Computed values

Compound  System  Method  Remark  Result
OH-terminated anatase TiO₂(001) (4.7 terminal OH nm⁻²)  Ti atom (in C8H20N2Ti; bonded to 2 N, and to 2 O of the surface) of the adsorbed product of the step O-H* + O-Ti(NEt2)3* → (O)2Ti(NEt2)2* + HNEt2 (earlier: Ti(NEt2)4 binds at O-H and loses NEt2 as HNEt2), coverage 0.78 × 10¹⁴ cm⁻²  r²SCAN ΔSCF on r²SCAN+rVV10 geometries  its lab check passed, but had no case like this; the real surface's full reconstruction is left out; its calibration, in a metal, may not carry over; the product may have lower forms; less sure for a transition metal in a compound  Ti 2p3/2 core ionization energy (relative to the vacuum level of the surface with no adsorbate, calibrated using one experimental peak) 461.88 eV
bare (100) face of TiN  surface Ti atom (bonded to H and 5 N; 0.1 Å above the adsorbate-free surface's top heavy atom) beside the adsorbed product of the step SiH4 → SiH3* + H*, coverage 0.86 × 10¹⁴ cm⁻²  RPBE ΔSCF on r²SCAN+rVV10 geometries  its lab check passed, but had no case like this; the program warned about the relaxation's electronic state; its calibration, in a metal, may not carry over; the product may have lower forms  Ti 2p3/2 core-level binding energy relative to EF (calibrated against one experimental peak) 454.94 eV